Calculations on Cu1 Mg7 Pb4 in Fd-3m, #227 (large pair separation) with r2SCAN meta-GGA yield a mean density of states in a window of roughly ±0.4 eV centred on E$_F$ of 0.208 states/eV per atom and a defect pairing energy (negative when pairing is favourable) of 0.052 eV.

Calculations on Ca4 O16 Pb1 Y7 in C2/m, #12 (large pair separation) with B1WC yield a theoretical widest band gap in the vicinity of the Fermi level of 2.880 eV and a theoretical E$_{LUMO}$ − E$_{HOMO}$ of 2.880 eV.